Simulation summary

ScMn2In4 in I4/mmm; MACE-MPA-0 (machine-learned potential); isotropic shear modulus μ (Hill approximation): 33.28 GPa; VRH Young's modulus: 84.75 GPa; single-crystal elastic constant C11: 99.26 GPa; single-crystal elastic constant C12: 56.80 GPa; single-crystal elastic constant C13: 30.11 GPa; single-crystal elastic constant C33: 128.5 GPa
IrCu3 in C2/m; SevenNet-0 (machine-learned potential); isotropic shear modulus μ (Hill approximation): 52.81 GPa; VRH Young's modulus: 143.9 GPa; ν_VRH: 0.363; vL (polycrystal): 4.410 km s⁻¹; transverse acoustic velocity vT in polycrystalline form: 2.048 km s⁻¹; Debye temperature ΘD from the average sound velocity: 294.9 K
Au3Cd2AsO6 in C2/m; MACE-MPA-0 (machine-learned potential); isotropic shear modulus μ (Hill approximation): 26.57 GPa; VRH Young's modulus: 73.54 GPa; ν_VRH: 0.384; vL (polycrystal): 3.924 km s⁻¹; transverse acoustic velocity vT in polycrystalline form: 1.703 km s⁻¹; Debye temperature ΘD from the average sound velocity: 232.7 K
BaCo2Si in P63/mmc; MACE-MPA-0 (machine-learned potential); isotropic shear modulus μ (Hill approximation): 35.89 GPa; VRH Young's modulus: 94.44 GPa; single-crystal elastic constant C11: 189.3 GPa; single-crystal elastic constant C12: 86.81 GPa; single-crystal elastic constant C13: 26.82 GPa; single-crystal elastic constant C33: 137.9 GPa
MgMn4S4Te in I-4m2; MACE-MPA-0 (machine-learned potential); isotropic shear modulus μ (Hill approximation): 12.45 GPa; VRH Young's modulus: 34.07 GPa; single-crystal elastic constant C11: 65.49 GPa; single-crystal elastic constant C12: 27.99 GPa; single-crystal elastic constant C13: 38.35 GPa; single-crystal elastic constant C33: 48.87 GPa
B4P3As in R3m; GFN1-xTB (tight binding); isotropic shear modulus μ (Hill approximation): 133.7 GPa; VRH Young's modulus: 314.1 GPa; single-crystal elastic constant C11: 354.7 GPa; single-crystal elastic constant C12: 72.64 GPa; single-crystal elastic constant C13: 56.25 GPa; single-crystal elastic constant C33: 369.9 GPa
Sr4Al5La in P4/mmm; MACE-MPA-0 (machine-learned potential); isotropic shear modulus μ (Hill approximation): 24.16 GPa; VRH Young's modulus: 57.75 GPa; single-crystal elastic constant C11: 48.40 GPa; single-crystal elastic constant C12: 23.54 GPa; single-crystal elastic constant C13: 22.67 GPa; single-crystal elastic constant C33: 49.70 GPa
Cs2SrClI3 in Immm, using the Cs2CaClI3 cell parameters; r²SCAN; isotropic shear modulus μ (Hill approximation): 5.20 GPa; VRH Young's modulus: 14.33 GPa; ν_VRH: 0.378; vL (polycrystal): 2.606 km s⁻¹; transverse acoustic velocity vT in polycrystalline form: 1.153 km s⁻¹
CaCuBi in Pnma; PET-OMat-S (machine-learned potential); isotropic shear modulus μ (Hill approximation): 22.67 GPa; VRH Young's modulus: 58.75 GPa; E − E(P63/mmc): -2.34 meV per atom; ν_VRH: 0.296; vL (polycrystal): 3.317 km s⁻¹; transverse acoustic velocity vT in polycrystalline form: 1.786 km s⁻¹
Cd2SiTe4 in I-42m; AM05; isotropic shear modulus μ (Hill approximation): 12.24 GPa; VRH Young's modulus: 31.19 GPa; single-crystal elastic constant C11: 37.76 GPa; single-crystal elastic constant C12: 12.12 GPa; single-crystal elastic constant C13: 19.52 GPa
CoSnNi6 in P4/mmm; MACE-MPA-0 (machine-learned potential); isotropic shear modulus μ (Hill approximation): 86.35 GPa; VRH Young's modulus: 224.6 GPa; single-crystal elastic constant C11: 273.4 GPa; single-crystal elastic constant C12: 142.6 GPa; single-crystal elastic constant C13: 151.8 GPa; single-crystal elastic constant C33: 249.3 GPa
MnFe2Al4 in R-3m; PET-OMat-S (machine-learned potential) (remark: not the ground state); isotropic shear modulus μ (Hill approximation): 45.44 GPa; VRH Young's modulus: 121.5 GPa; single-crystal elastic constant C11: 239.8 GPa; single-crystal elastic constant C12: 88.24 GPa; single-crystal elastic constant C13: 75.98 GPa; single-crystal elastic constant C33: 173.2 GPa
tungsten dioxide (WO2) in R3m; rev-vdW-DF2; isotropic shear modulus μ (Hill approximation): 62.37 GPa; VRH Young's modulus: 157.2 GPa; single-crystal elastic constant C11: 528.1 GPa; single-crystal elastic constant C12: 174.5 GPa; single-crystal elastic constant C13: 12.95 GPa
HfCr3N2 in P4mm; PET-OMat-S (machine-learned potential); isotropic shear modulus μ (Hill approximation): 119.1 GPa; VRH Young's modulus: 301.6 GPa; single-crystal elastic constant C11: 377.0 GPa; single-crystal elastic constant C12: 177.1 GPa; single-crystal elastic constant C13: 107.2 GPa; single-crystal elastic constant C33: 399.8 GPa
BaNiGe2 in R-3m; MACE-MPA-0 (machine-learned potential); isotropic shear modulus μ (Hill approximation): 31.61 GPa; VRH Young's modulus: 80.99 GPa; single-crystal elastic constant C11: 120.6 GPa; single-crystal elastic constant C12: 41.91 GPa; single-crystal elastic constant C13: 35.30 GPa; single-crystal elastic constant C33: 94.38 GPa
ordered Cd0.25Hg0.75S0.25Te0.75 in Amm2, using the MgHg3STe3 cell parameters; N12; isotropic shear modulus μ (Hill approximation): 13.83 GPa; VRH Young's modulus: 37.51 GPa; ν_VRH: 0.356; vL (polycrystal): 2.917 km s⁻¹; transverse acoustic velocity vT in polycrystalline form: 1.380 km s⁻¹; Debye temperature ΘD from the average sound velocity: 145.2 K